## Ti2AlC MAX phase
DFT (PBEsol) results
resistivity of a square wire of width 8 nm at room temperature: 17.0 μΩ·cm

## LuHf3Be4Ge3Si (P-6m2)
DFT (PBEsol) results
resistivity of a square wire of width 8 nm at room temperature: 35.5 μΩ·cm

## L10 PdZn
DFT (PBEsol) results
resistivity of a square wire of width 8 nm at room temperature: 12.0 μΩ·cm

## Ti5Cd2C3 (R-3m)
DFT (PBEsol) results
resistivity of a square wire of width 8 nm at room temperature: 20.4 μΩ·cm

## ScHfB4 (Pmma)
DFT (PBEsol) results
resistivity of a square wire of width 8 nm at room temperature: 19.2 μΩ·cm

## kagome metal CsTi3Bi5
DFT (PBEsol) results
resistivity of a square wire of width 8 nm at room temperature: 27.9 μΩ·cm

## Pd2AgCd (I4/mmm)
DFT (PBEsol) results
resistivity of a square wire of width 8 nm at room temperature: 15.5 μΩ·cm

## Sc2Mg12N3 (P-3m1)
DFT (PBEsol) results
resistivity of a square wire of width 8 nm at room temperature: 17.0 μΩ·cm

## Pd2Ag3Zn (P4/mmm)
DFT (PBEsol) results
resistivity of a square wire of width 8 nm at room temperature: 17.3 μΩ·cm

## MgTiB4 (P6/mmm)
DFT (PBEsol) results
resistivity of a square wire of width 8 nm at room temperature: 17.7 μΩ·cm

## HfZrO (P31m)
DFT (PBEsol) results
resistivity of a square wire of width 8 nm at room temperature: 38.6 μΩ·cm

## ZrBeC (P6_3/mmc)
DFT (PBEsol) results
resistivity of a square wire of width 8 nm at room temperature: 28.2 μΩ·cm

## Zr5BSb3 (P6_3/mcm)
DFT (PBEsol) results
resistivity of a square wire of width 8 nm at room temperature: 39.7 μΩ·cm

## Sc2SiBSe (P-6m2)
DFT (PBEsol) results
resistivity of a square wire of width 8 nm at room temperature: 20.8 μΩ·cm

## LiPdGa (P-3m1)
DFT (PBEsol) results
resistivity of a square wire of width 8 nm at room temperature: 15.7 μΩ·cm

## PbSc3Te6 (C2/m)
DFT (PBEsol) results
resistivity of a square wire of width 8 nm at room temperature: 62.5 μΩ·cm

## Ti4AlC3 (P6_3/mmc)
DFT (PBEsol) results
resistivity of a square wire of width 8 nm at room temperature: 28.2 μΩ·cm

## MgBeBN (P-3m1)
DFT (PBEsol) results
resistivity of a square wire of width 8 nm at room temperature: 51.1 μΩ·cm

## V2CH (P3m1)
DFT (PBEsol) results
resistivity of a square wire of width 8 nm at room temperature: 23.0 μΩ·cm

## Sc3B3N (P-3m1)
DFT (PBEsol) results
resistivity of a square wire of width 8 nm at room temperature: 22.4 μΩ·cm

## NaNiGa2Al4 (P4/mmm)
DFT (PBEsol) results
resistivity of a square wire of width 8 nm at room temperature: 19.8 μΩ·cm

## Pd5Cu2In2 (Cmcm)
DFT (PBEsol) results
resistivity of a square wire of width 8 nm at room temperature: 17.3 μΩ·cm

## Ca2YCu2Si2S (R-3m)
DFT (PBEsol) results
resistivity of a square wire of width 8 nm at room temperature: 29.0 μΩ·cm

## ScBeSi (P6_3/mmc)
DFT (PBEsol) results
resistivity of a square wire of width 8 nm at room temperature: 28.9 μΩ·cm